At the r²SCAN level, LuCoO3 perovskite (121) in No. 62 (nonmagnetic calculation) shows an ionization energy of 5.7 eV.
At the r²SCAN level, the (10-14) surface of HfTiN2 in R-3m shows a surface energy γ of 1.6 J/m^2.
According to r2SCAN+rVV10, Rh2SnAs (102) in No. 4 has a work function of 4.6 eV.
At the HSE level, BaCu2TiS4 in No. 17 shows a calculated E_g^dir of 2.46 eV and a calculated electronic band gap E_g with SOC included of 2.20 eV.
According to r²SCAN, LiCu3MgSi2S7 in Cc has a G-modulus of 28 GPa and an E-modulus of 75 GPa.
According to r²SCAN, the (11-23) surface of ZrFe3 in R-3m has a surface energy γ of 2.5 J/m^2.
At the r²SCAN level, Y2O2(SO4) in No. 15 shows a self-trapped hole (STH) binding energy of 0.83 eV and a hole polaron level depth (ε_pol − E_VBM) of 2.31 eV.
At the r²SCAN level, the point defect O_i in A15 Zr3Au shows an O binding energy (one added atom) of 4.67 eV, a change in cell volume induced by one extra oxygen atom of 10.9 Å^3 and a M_tot(host cell + one O atom) − M_tot(host cell) of 0.00 μ_B.